DFT results

Within scalar-relativistic ωB97M-V, an isolated neutral Li–Mg atom pair (lowest state identified, atoms colliding head-on, vs. initial relative kinetic energy) (remark: not checked against measurements) is found to have a distance of closest approach at 1000 eV of 0.1892 angstrom and a distance of closest approach at 3000 eV of 0.0980 angstrom.
Within r²SCAN+rVV10, the reaction Mo(cht)(CO)3 → Mo(cht)(CO)2* + CO* (Mo(cht)(CO)3 = tricarbonyl(cycloheptatriene)molybdenum) at a full inhibitor layer of aniline (bound by aniline → C6H6N* + ½ H2; 2.6 per nm²), less one molecule per cell, on bare Mo(110) (1.54 nm² cell) (remark: not checked against measurements) is found to have a reaction energy from the separated reactants to the adsorbed products of -4.31 eV.